Computed values

perovskite polymorph of NaNbO₃, stress-free, space group Cc
functional: r2SCAN+rVV10
remark: not checked against measurements; functionals give different space groups
average bond length at the Na sites: 2.442 Å
length of the shortest bond to any sodium atom: 2.357 Å
effective CN of Na atoms: 6.3
largest deviation of Na from its ideal lattice site: 0.37 Å
average bond length at the Nb sites: 1.959 Å
length of the shortest bond to any niobium atom: 1.887 Å